Computed values

orthorhombic AlPdLa (Pbcm, no. 57)
functional: DFT (r2SCAN)
imaginary part of the interband dielectric function at 0.5 eV: 81
imaginary part of the interband dielectric function at 0.75 eV: 58
imaginary part of the interband dielectric function at 1 eV: 42
imaginary part of the interband dielectric function at 1.25 eV: 31
imaginary part of the interband dielectric function at 1.5 eV: 24
imaginary part of the interband dielectric function at 2 eV: 17

rhombohedral TaTi₃Se₈ (R3̄m, no. 166)
functional: r2SCAN+rVV10
NN Ti–Se separation: 2.55 Å
NN Ta–Se separation: 2.57 Å